Relaxed structures from a DFT study of interstitial O at the As core of the Frank partial of vacancy type in GaAs (F-43m)

They can include metastable forms and reference structures, such as a clean host or a free molecule. Learned potentials proposed many of the starting structures, and made any amorphous part.

The defect in the dipole's cell (As308Ga308O, charge -2), relaxed in r2SCAN:
617
Lattice="21.3215 -21.2769 -1.8854 20.0624 21.2769 1.9412 0 0 16.0337" pbc="T T T"
As 23.978 -11.878 0.048
Ga 26.3 -11.042 0.029
As 26.3 -8.581 0.033
Ga 28.546 -7.604 0.014
As 33.075 -7.444 0.039
Ga 7.867 -6.646 0.041
As 28.523 -5.197 0.026
Ga 24.013 -4.541 0.042
As 7.91 -4.18 0.026
Ga 30.568 -3.866 0.036
Ga 10.274 -3.623 -0.044
Ga 3.355 -2.963 0.026
As 24.088 -2.107 0.041
Ga 29.539 -1.693 0.047
Ga 26.357 -1.234 0.025
As 3.49 -0.479 0.036
As 37.711 -0.349 0.047
As 19.108 -18.341 0.087
Ga 21.496 -17.582 0.088
As 21.589 -15.118 0.069
Ga 23.952 -14.344 0.058
Ga 16.951 -14.102 0.074
As 17.007 -11.638 0.068
Ga 19.354 -10.95 0.062
Ga 12.433 -10.411 0.073
As 19.385 -8.5 0.061
As 12.451 -7.961 0.082
Ga 21.708 -7.756 0.052
Ga 14.818 -7.396 0.056
Ga 35.274 -6.249 0.058
As 21.713 -5.311 0.053
As 14.849 -4.967 0.058
Ga 17.192 -4.329 0.065
As 35.286 -3.725 0.052
Ga 37.641 -2.846 0.056
As 17.238 -1.909 0.087
Ga 19.551 -1.174 0.068
Ga 12.688 -0.593 0.084
Ga 14.937 2.107 0.213
As 12.579 1.74 0.846
O 10.449 4.323 1.737
Ga 9.511 7.508 1.786
As 7.379 6.174 1.933
As 14.082 7.704 1.933
As 9.557 9.991 1.884
Ga 11.682 11.341 1.924
Ga 27.477 -14.296 2.031
As 27.487 -11.792 2.037
Ga 29.696 -10.624 2.009
As 29.773 -8.162 2.029
Ga 25.161 -7.764 2.041
As 8.961 -7.579 2.049
Ga 31.892 -6.77 2.045
As 25.158 -5.311 2.044
Ga 27.419 -4.379 2.029
As 31.902 -4.264 2.038
As 4.503 -3.845 2.029
Ga 6.891 -3.177 2.036
Ga 34.057 -2.922 2.049
As 27.724 -1.947 2.033
Ga 22.983 -1.25 2.049
As 7.157 -0.673 2.019
As 34.074 -0.293 2.041
Ga 4.812 0.317 2.013
Ga 38.954 0.456 2.047
Ga 31.882 1 2.032
As 22.988 1.178 2.047
Ga 25.3 1.946 2.036
As 5.008 2.815 1.998
As 32.16 3.48 2.021
Ga 7.463 3.609 1.986
Ga 34.544 4.034 2.022
As 25.301 4.354 2.026
As 18.525 4.525 2.05
Ga 27.647 4.92 2.022
Ga 20.815 5.302 2.03
As 34.655 6.519 2.011
As 27.726 7.353 2.006
As 20.844 7.741 1.999
Ga 30.104 7.857 2.008
Ga 23.158 8.476 2.001
Ga 16.335 8.6 1.973
As 30.128 10.31 1.998
As 23.188 10.918 1.985
As 16.31 11.041 1.955
Ga 25.528 11.598 1.989
Ga 18.614 11.871 1.969
As 25.564 14.044 1.976
As 18.64 14.327 1.957
Ga 20.98 15.103 1.967
As 21.047 17.561 1.956
As 22.688 -18.409 2.092
Ga 17.941 -17.489 2.091
As 25.132 -15.158 2.061
As 18.069 -15.011 2.078
Ga 20.432 -14.279 2.074
As 20.488 -11.814 2.066
As 13.551 -11.339 2.068
Ga 22.827 -11.048 2.055
Ga 15.904 -10.719 2.071
As 22.85 -8.588 2.054
As 15.927 -8.271 2.072
Ga 18.273 -7.624 2.065
Ga 11.312 -6.976 2.053
As 18.296 -5.187 2.07
As 11.326 -4.5 2.051
Ga 20.61 -4.456 2.06
Ga 13.731 -4.117 2.06
As 20.68 -2.019 2.062
As 13.7 -1.723 2.06
Ga 16.073 -1.074 2.078
As 16.244 1.321 2.093
Ga 18.512 2.094 2.063
Ga 14.017 5.317 2.109
As 11.643 4.817 2.924
As 12.732 1.503 3.38
As 10.847 7.009 3.774
Ga 12.924 8.335 3.946
As 12.9 10.755 3.942
As 17.508 17.605 3.949
As 19.968 20.875 3.943
Ga 26.292 -11.041 4.044
As 26.294 -8.579 4.047
As 12.45 -7.942 4.04
Ga 28.529 -7.58 4.028
As 28.513 -5.18 4.038
Ga 30.567 -3.865 4.039
Ga 3.358 -2.962 4.026
Ga 29.536 -1.692 4.023
As 3.5 -0.479 3.993
Ga 1.165 0.395 3.988
As 30.546 0.501 4.041
Ga 35.365 0.522 4.036
As 26.398 1.141 4.05
Ga 15.023 2.125 4.024
As 35.621 3.053 4.031
Ga 3.766 3.639 3.974
As 28.737 4.11 4.045
As 21.91 4.451 4.039
Ga 31.125 4.477 4.039
Ga 24.219 5.187 4.045
As 31.212 6.934 4.018
Ga 33.576 7.48 4.018
As 24.272 7.617 4.005
As 17.434 7.787 3.997
Ga 26.612 8.269 3.989
Ga 19.731 8.587 4.004
As 26.644 10.702 3.987
As 19.748 11.036 3.981
Ga 29.019 11.242 3.997
Ga 15.142 11.792 3.964
Ga 22.075 11.794 3.987
As 22.121 14.249 3.974
As 15.154 14.266 3.95
Ga 24.475 14.962 3.982
Ga 17.471 15.136 3.96
Ga 19.875 18.399 3.955
As 19.112 -18.342 4.096
Ga 21.502 -17.586 4.097
As 21.591 -15.121 4.08
Ga 23.953 -14.349 4.069
Ga 16.949 -14.107 4.079
As 23.974 -11.881 4.061
As 17.007 -11.642 4.072
Ga 19.354 -10.951 4.07
Ga 12.438 -10.394 4.057
As 19.385 -8.501 4.068
Ga 21.71 -7.758 4.06
Ga 14.814 -7.373 4.08
As 33.076 -7.444 4.052
Ga 7.866 -6.648 4.055
Ga 35.277 -6.249 4.064
As 21.715 -5.313 4.061
As 14.837 -4.938 4.088
Ga 24.016 -4.544 4.051
Ga 17.186 -4.325 4.073
As 7.906 -4.185 4.055
Ga 10.275 -3.656 4.149
As 35.286 -3.724 4.05
Ga 37.642 -2.845 4.064
As 24.088 -2.11 4.055
As 17.237 -1.905 4.063
Ga 19.549 -1.167 4.055
Ga 26.36 -1.244 4.051
Ga 12.688 -0.796 4.111
As 37.713 -0.349 4.051
Ga 8.252 0.091 4.134
As 19.557 1.264 4.091
Ga 21.857 2.016 4.051
As 8.566 2.599 4.051
As 15.148 4.523 4.093
Ga 17.418 5.352 4.055
Ga 11.024 2.992 4.433
As 10.347 -1.251 4.782
Ga 28.616 1.817 4.802
As 7.359 6.157 5.905
Ga 9.542 7.402 5.852
As 9.586 9.93 5.862
Ga 11.685 11.341 5.944
As 27.496 -11.8 6.043
Ga 29.716 -10.64 5.986
As 29.776 -8.166 6.02
Ga 27.422 -4.376 6.048
As 31.897 -4.254 6.048
As 4.473 -3.86 6.036
Ga 6.84 -3.175 6.05
As 27.746 -1.946 6.05
As 34.134 -0.328 6.049
Ga 4.68 0.326 6.017
Ga 31.942 0.876 6.042
Ga 25.224 1.907 6.042
As 4.957 2.815 5.987
As 32.157 3.414 6.03
Ga 7.38 3.605 6.017
Ga 34.528 4.026 6.032
As 25.34 4.337 6.031
Ga 27.671 5.054 6.026
Ga 20.804 5.291 6.045
As 34.652 6.512 6.024
As 14.009 7.547 5.97
As 27.712 7.452 6.013
As 20.857 7.734 6.004
Ga 30.107 7.881 6.015
Ga 16.258 8.53 6
Ga 23.169 8.477 6.007
As 30.134 10.332 6.006
As 23.19 10.917 5.992
As 16.289 10.993 5.975
Ga 25.534 11.58 5.997
Ga 18.595 11.85 5.983
As 25.566 14.031 5.989
As 18.632 14.312 5.968
Ga 20.973 15.097 5.974
As 21.046 17.559 5.961
As 22.692 -18.409 6.107
Ga 17.937 -17.488 6.095
As 25.145 -15.155 6.075
As 18.066 -15.008 6.086
Ga 20.429 -14.277 6.081
Ga 27.506 -14.313 6.053
As 20.486 -11.812 6.074
As 13.54 -11.317 6.074
Ga 22.825 -11.045 6.065
Ga 15.902 -10.731 6.075
As 22.85 -8.585 6.064
As 15.927 -8.288 6.072
Ga 25.161 -7.76 6.053
As 8.975 -7.581 6.061
Ga 18.27 -7.628 6.072
Ga 11.359 -7.091 6.072
Ga 31.897 -6.765 6.051
As 25.16 -5.308 6.055
As 18.29 -5.193 6.074
As 11.405 -4.667 6.075
Ga 20.604 -4.462 6.065
Ga 13.738 -4.011 6.091
Ga 34.077 -2.944 6.057
As 20.65 -2.027 6.067
As 13.843 -1.569 6.126
Ga 22.958 -1.26 6.056
Ga 16.188 -1.031 6.081
As 6.927 -0.661 6.069
Ga 38.965 0.454 6.056
As 22.941 1.167 6.053
As 16.051 1.374 6.126
Ga 18.382 2.109 6.079
As 18.504 4.537 6.074
Ga 13.892 5.093 6.103
As 12.141 3.423 6.514
As 10.367 -1.189 7.341
Ga 28.617 1.82 7.276
As 10.715 6.911 7.875
As 12.883 10.698 7.948
Ga 28.545 -7.601 8.041
As 28.523 -5.194 8.048
As 7.916 -4.173 8.048
Ga 10.282 -3.607 7.983
Ga 3.357 -2.963 8.04
Ga 26.355 -1.237 8.04
As 3.499 -0.478 8.048
Ga 8.309 0.207 7.98
Ga 1.166 0.394 8.028
As 30.545 0.503 8.04
As 26.399 1.147 8.036
As 8.605 2.832 8.021
As 35.619 3.051 8.035
Ga 3.775 3.641 7.994
As 28.736 4.117 8.014
As 21.92 4.449 8.044
Ga 31.125 4.479 8.018
Ga 24.225 5.186 8.019
As 31.212 6.937 8.017
Ga 33.572 7.495 8.022
As 24.271 7.616 8.017
As 17.453 7.784 7.996
Ga 12.824 8.246 7.955
Ga 26.61 8.267 8.034
Ga 19.744 8.584 8
As 26.641 10.699 8.012
As 19.752 11.032 7.987
Ga 29.013 11.244 8.01
Ga 15.111 11.783 7.967
Ga 22.076 11.789 7.993
As 22.114 14.242 7.981
As 15.149 14.266 7.958
Ga 24.463 14.952 7.986
Ga 17.466 15.14 7.967
As 17.512 17.609 7.956
Ga 19.882 18.406 7.964
As 19.997 20.882 7.95
As 19.102 -18.341 8.101
Ga 21.487 -17.58 8.098
As 21.588 -15.117 8.084
Ga 23.951 -14.342 8.076
Ga 16.951 -14.101 8.09
As 23.978 -11.876 8.067
As 17.007 -11.637 8.083
Ga 26.3 -11.04 8.053
Ga 19.354 -10.949 8.079
Ga 12.432 -10.405 8.091
As 26.3 -8.579 8.054
As 19.384 -8.499 8.077
As 12.447 -7.953 8.101
Ga 21.708 -7.756 8.069
Ga 14.815 -7.392 8.071
As 33.075 -7.439 8.059
Ga 7.868 -6.636 8.057
Ga 35.276 -6.248 8.077
As 21.712 -5.311 8.069
As 14.845 -4.962 8.069
Ga 24.013 -4.541 8.059
Ga 17.188 -4.326 8.079
Ga 30.569 -3.863 8.057
As 35.287 -3.725 8.069
Ga 37.642 -2.846 8.073
As 24.085 -2.107 8.057
As 17.234 -1.906 8.101
Ga 29.538 -1.692 8.065
Ga 19.548 -1.173 8.084
Ga 12.684 -0.613 8.102
As 37.713 -0.35 8.061
Ga 35.365 0.521 8.06
As 19.562 1.258 8.054
Ga 21.86 2.014 8.058
As 15.123 4.521 8.129
Ga 17.391 5.353 8.088
Ga 14.957 2.114 8.232
Ga 10.646 4.43 8.159
As 12.609 1.725 8.863
Ga 9.483 7.574 9.844
As 14.089 7.656 9.948
As 9.544 10.034 9.908
Ga 11.687 11.35 9.944
Ga 29.696 -10.621 10.047
Ga 27.419 -4.378 10.05
As 4.495 -3.855 10.044
As 27.724 -1.946 10.049
As 7.132 -0.695 10.049
Ga 4.802 0.3 10.041
Ga 31.883 0.999 10.049
As 4.967 2.804 10.012
As 32.16 3.48 10.038
Ga 7.382 3.602 10.002
Ga 34.544 4.034 10.038
As 25.301 4.355 10.043
Ga 27.647 4.92 10.039
Ga 20.824 5.301 10.049
As 7.372 6.177 9.956
As 34.655 6.52 10.027
As 27.726 7.354 10.023
As 20.848 7.741 10.016
Ga 30.104 7.859 10.023
Ga 23.161 8.477 10.018
Ga 16.329 8.586 9.99
As 30.127 10.313 10.014
As 23.19 10.919 10.002
As 16.308 11.03 9.971
Ga 25.53 11.6 10.006
Ga 18.611 11.867 9.986
As 25.566 14.046 9.993
As 18.639 14.324 9.973
Ga 20.979 15.102 9.983
As 21.048 17.561 9.972
As 22.664 -18.413 10.104
Ga 17.941 -17.489 10.108
As 25.126 -15.157 10.081
As 18.068 -15.01 10.094
Ga 20.431 -14.279 10.091
Ga 27.476 -14.299 10.056
As 20.487 -11.814 10.083
As 27.488 -11.793 10.06
As 13.55 -11.338 10.084
Ga 22.826 -11.047 10.074
Ga 15.903 -10.718 10.087
As 22.849 -8.587 10.071
As 15.925 -8.268 10.086
As 29.771 -8.161 10.059
Ga 25.16 -7.763 10.06
As 8.96 -7.578 10.065
Ga 18.272 -7.622 10.081
Ga 11.309 -6.97 10.077
Ga 31.892 -6.77 10.068
As 25.158 -5.31 10.061
As 18.294 -5.185 10.084
As 11.326 -4.494 10.079
Ga 20.609 -4.455 10.075
As 31.902 -4.264 10.058
Ga 13.734 -4.121 10.079
Ga 6.879 -3.187 10.062
Ga 34.058 -2.923 10.066
As 20.677 -2.018 10.079
As 13.702 -1.73 10.085
Ga 22.981 -1.249 10.066
Ga 16.073 -1.078 10.098
As 34.075 -0.293 10.058
Ga 38.953 0.455 10.062
As 22.987 1.178 10.063
As 16.253 1.314 10.114
Ga 25.298 1.946 10.052
Ga 18.517 2.091 10.082
As 18.539 4.522 10.069
Ga 13.982 5.256 10.148
As 11.566 4.752 10.533
As 12.748 1.462 11.382
As 10.854 6.875 11.717
Ga 12.892 8.283 11.93
Ga 3.347 -2.971 12.037
Ga 29.537 -1.693 12.042
As 3.478 -0.489 12.006
Ga 1.149 0.389 12.007
Ga 15.023 2.109 12.046
As 8.549 2.59 12.026
As 35.62 3.053 12.048
Ga 3.726 3.642 11.983
As 31.212 6.935 12.033
Ga 33.576 7.481 12.034
As 24.272 7.617 12.022
As 17.438 7.779 12.011
Ga 26.612 8.27 12.007
Ga 19.732 8.583 12.02
As 12.895 10.719 11.951
As 26.643 10.702 12.004
As 19.746 11.032 11.997
Ga 29.018 11.243 12.013
Ga 15.132 11.776 11.975
Ga 22.072 11.79 12.003
As 22.117 14.244 11.991
As 15.151 14.255 11.966
Ga 24.469 14.955 11.998
Ga 17.468 15.131 11.975
As 17.505 17.6 11.965
Ga 19.872 18.396 11.97
As 19.965 20.872 11.955
As 19.109 -18.343 12.116
Ga 21.498 -17.586 12.119
As 21.587 -15.121 12.098
Ga 23.948 -14.35 12.088
Ga 16.949 -14.107 12.096
As 23.973 -11.881 12.079
As 17.006 -11.642 12.088
Ga 19.353 -10.951 12.087
Ga 26.291 -11.042 12.064
Ga 12.439 -10.396 12.074
As 26.293 -8.579 12.066
As 19.384 -8.5 12.084
As 12.451 -7.945 12.057
Ga 21.709 -7.757 12.076
Ga 28.527 -7.58 12.054
As 33.081 -7.452 12.068
Ga 14.815 -7.375 12.098
Ga 7.864 -6.657 12.075
Ga 35.278 -6.251 12.077
As 21.714 -5.312 12.077
As 28.511 -5.18 12.059
As 14.84 -4.941 12.107
Ga 24.015 -4.542 12.067
Ga 17.188 -4.326 12.092
As 7.903 -4.195 12.075
Ga 30.566 -3.866 12.059
As 35.287 -3.726 12.068
Ga 37.641 -2.846 12.079
As 24.089 -2.108 12.071
As 17.238 -1.907 12.084
Ga 19.549 -1.168 12.074
Ga 26.36 -1.24 12.066
As 37.713 -0.349 12.067
Ga 8.224 0.088 12.146
As 30.546 0.5 12.058
Ga 35.365 0.523 12.053
As 26.398 1.144 12.066
As 19.56 1.263 12.111
Ga 21.859 2.016 12.07
As 28.737 4.111 12.062
As 15.164 4.504 12.11
As 21.913 4.45 12.06
Ga 31.125 4.478 12.055
Ga 24.22 5.187 12.063
Ga 17.424 5.344 12.069
Ga 10.268 -3.66 12.184
Ga 12.696 -0.808 12.151
Ga 11.038 3.058 12.208
As 10.337 -1.245 12.823
Ga 28.617 1.818 12.818
Ga 9.58 7.337 13.844
As 7.361 6.13 13.922
As 9.61 9.887 13.872
Ga 11.685 11.331 13.948
Ga 29.732 -10.669 13.996
As 29.784 -8.186 14.034
Ga 4.647 0.318 14.029
As 4.903 2.803 13.983
As 32.157 3.414 14.046
Ga 7.306 3.571 13.963
Ga 34.529 4.026 14.049
As 25.341 4.338 14.05
Ga 27.672 5.054 14.044
As 34.653 6.512 14.04
As 14 7.537 13.962
As 27.712 7.452 14.031
As 20.855 7.732 14.021
Ga 30.108 7.881 14.031
Ga 16.251 8.522 14.004
Ga 23.167 8.475 14.025
As 30.134 10.331 14.022
As 23.188 10.915 14.009
As 16.283 10.985 13.987
Ga 25.532 11.577 14.014
Ga 18.59 11.844 13.998
As 25.563 14.027 14.005
As 18.627 14.307 13.985
Ga 20.967 15.092 13.991
As 21.037 17.553 13.978
As 22.694 -18.409 14.127
Ga 17.938 -17.488 14.115
As 25.144 -15.158 14.09
As 18.065 -15.009 14.104
Ga 20.427 -14.277 14.1
Ga 27.506 -14.322 14.064
As 20.485 -11.813 14.091
As 27.501 -11.809 14.056
As 13.541 -11.321 14.09
Ga 22.823 -11.045 14.082
Ga 15.902 -10.733 14.093
As 22.848 -8.585 14.081
As 15.929 -8.29 14.09
Ga 25.158 -7.759 14.07
As 8.975 -7.589 14.079
Ga 18.272 -7.629 14.09
Ga 11.359 -7.101 14.089
Ga 31.897 -6.773 14.064
As 25.158 -5.307 14.071
As 18.292 -5.194 14.093
As 11.41 -4.677 14.094
Ga 20.605 -4.462 14.083
Ga 27.419 -4.372 14.065
As 31.899 -4.258 14.064
Ga 13.744 -4.021 14.115
As 4.462 -3.865 14.051
Ga 6.829 -3.192 14.064
Ga 34.077 -2.943 14.073
As 20.652 -2.027 14.085
As 27.744 -1.943 14.065
Ga 22.961 -1.26 14.073
Ga 16.192 -1.034 14.104
As 6.897 -0.674 14.07
As 34.135 -0.326 14.066
Ga 38.959 0.453 14.075
Ga 31.943 0.876 14.058
As 22.943 1.167 14.072
Ga 25.224 1.908 14.06
Ga 18.382 2.107 14.099
As 18.503 4.534 14.094
Ga 13.878 5.088 14.084
Ga 20.803 5.29 14.066
As 13.846 -1.581 14.158
As 16.051 1.369 14.15
As 12.124 3.392 14.336
As 10.364 -1.198 15.35
Ga 28.618 1.82 15.293
As 8.484 2.749 15.947
Ga 10.552 4.277 15.914
As 10.772 6.822 15.871
Ga 12.826 8.237 15.945
Ga 8.276 0.173 15.95
Ga 1.159 0.394 16.046
Ga 3.78 3.639 16.024
As 28.737 4.117 16.031
Ga 31.126 4.479 16.034
Ga 24.224 5.186 16.038
As 31.212 6.936 16.034
Ga 33.573 7.492 16.038
As 24.269 7.616 16.034
As 17.442 7.782 16.009
Ga 19.737 8.581 16.016
As 12.877 10.692 15.959
As 26.64 10.697 16.03
As 19.748 11.029 16.003
Ga 29.013 11.237 16.029
Ga 15.108 11.776 15.98
Ga 22.072 11.786 16.009
As 22.109 14.239 15.998
As 15.145 14.26 15.974
Ga 24.458 14.946 16.001
Ga 17.463 15.136 15.984
As 17.507 17.606 15.973
Ga 19.877 18.401 15.982
As 19.986 20.877 15.971
As 30.545 0.502 16.057
Ga 35.365 0.522 16.078
As 26.4 1.149 16.054
As 19.563 1.257 16.074
Ga 21.861 2.014 16.077
As 35.62 3.052 16.053
As 21.919 4.448 16.063
As 15.093 4.517 16.125
Ga 17.373 5.352 16.1
Ga 26.61 8.266 16.052
